DFT results

## rhombohedral Al3VZr2 (R-3m), -1.2% [0001] uniaxial strain
r2SCAN meta-GGA results
mean transverse normal strain: 0.265 %

## tetragonal SnSSe (I41md), +1.5% [110] uniaxial strain
r2SCAN meta-GGA results
mean transverse normal strain: -0.445 %

## B11 TiAg (P4/nmm), +1.6% uniaxial strain along [110]
r2SCAN meta-GGA results
mean transverse normal strain: -0.628 %

## tetragonal Al2GaP2Sb (I-4m2), -2.4% [001] uniaxial strain
r2SCAN meta-GGA results
mean transverse normal strain: 0.788 %

## tetragonal SnTaBa2O6 (P4/mmm), +0.75% [110] uniaxial strain
r2SCAN meta-GGA results
mean transverse normal strain: -0.213 %

## hexagonal ordered Ge0.5Si0.5C (P-6m2), +1.5% [1-100] uniaxial strain
r²SCAN+D3(BJ) results
mean transverse normal strain: -0.229 %

## wurtzite ZnSe (P63mc), +1% [11-20] uniaxial strain
r2SCAN meta-GGA results
mean transverse normal strain: -0.289 %

## rhombohedral Sr2AsI (R-3m), -1.5% [1-100] uniaxial strain
HSE06 hybrid DFT results
mean transverse normal strain: 0.390 %